First-principles data

1. initially clean Pd(111) after adsorption of 7.6 Cl atoms per nm², lateral cell area of 0.79 nm²: r2SCAN+rVV10 (remark: its electronic state is in doubt; r2SCAN+rVV10's magnetism here may be an artefact) mean Bader charge (added Cl bonded to 3 Pd, in an fcc hollow) -0.37 e, mean Cl-Pd bond length (added Cl bonded to 3 Pd, in an fcc hollow) 2.510 Å
2. GaN (10-10) slab with every top Ga bonded to one OH and every top N to one H, after swapping 2.0 OH/nm² for F, lateral cell area of 0.99 nm²: r2SCAN+rVV10 mean Bader charge (added F bonded to 1 Ga) -0.76 e, mean F-Ga bond length (added F bonded to 1 Ga) 1.781 Å
3. initially clean Rh(100) after adsorption of 3.5 F atoms per nm², lateral cell area of 1.15 nm²: r2SCAN+rVV10 (remark: its electronic state is in doubt) mean Bader charge (added F bonded to 2 Rh) -0.59 e, mean F-Rh bond length (added F bonded to 2 Rh) 2.056 Å
4. restructured bare (0001) surface of β-Si3N4 following adsorption of 4.7 molecules of HF per square nanometer, lateral cell area of 1.50 nm²: r2SCAN+rVV10 (remark: a rebuilt layer, which a real surface needn't reach) mean Bader charge (added F bonded to 1 Si) -0.88 e, mean F-Si bond length (added F bonded to 1 Si) 1.589 Å
5. reorganized form of the bare monoclinic ZrO2 (001) facet after HCl adsorption to a coverage of 11.2 nm⁻², lateral cell area of 1.07 nm²: r2SCAN+rVV10 (remark: a rebuilt layer, which a real surface needn't reach) mean Bader charge (added H bonded to 1 O) 0.63 e, mean H-O bond length (added H bonded to 1 O) 0.977 Å
6. F-terminated bixbyite Y2O3(111) (fluorinated, 3.1 bridging F nm⁻²) with an additional 2.1 HF nm⁻² adsorbed, lateral cell area of 1.94 nm²: r2SCAN+rVV10 mean Bader charge (added F bonded to 4 Y, with at least one of those over 0.6 Å above it) -0.84 e, mean F-Y bond length (added F bonded to 4 Y, with at least one of those over 0.6 Å above it) 2.357 Å